DFT results

* Ti2TcAl (space group Fm-3m): r2SCAN density 5.97 g/cm³, cohesive energy 5.32 eV/atom, states at Fermi level 0.354 per eV per atom
* SnMnO$_4$ (space group P2/c, no. 13): r²SCAN+U volume 10 Å³/atom
* Au$_2$ICl$_3$ (space group Cc, no. 9): r2SCAN formation energy -0.3 eV/atom
* BeEuSiO$_4$ (space group Cc, no. 9): PBE net magnetic moment 1.0 μB/atom
* Pt$_3$ThLa$_2$Ge$_3$ (space group Amm2, no. 38): r2SCAN density 10.65 g/cm³, cohesive energy 5.90 eV/atom, states at Fermi level 0.717 per eV per atom
* SnGaCo$_4$Mn$_2$ (space group P4/mmm, no. 123): r2SCAN volume 12 Å³/atom
* Mn$_2$Li$_2$OS$_2$ (space group I4/mmm, no. 139): r2SCAN net magnetic moment 0.0 μB/atom
* CuLu$_2$PS$_2$ (space group R3m, no. 160): r2SCAN net magnetic moment 0.0 μB/atom